DFT results

When C (Fd-3m) is measured, the shear modulus is 536 GPa (diamond, Voigt average of single-crystal constants), the Young's modulus is 1200 GPa (diamond, 298 K), the C11 is 1079 GPa (cubic, single crystal), the C12 is 130 GPa (diamond) and the C44 is 576 GPa (diamond, 300 K). We ran DFT (LDA) on cubic carbon (C) [Fd-3m, no. 227] and found that its GH is 550.6 GPa, its aggregate Young's modulus Y (VRH) is 1183 GPa, its C11 is 1109 GPa, its C12 is 140.7 GPa and its C44 is 600.1 GPa.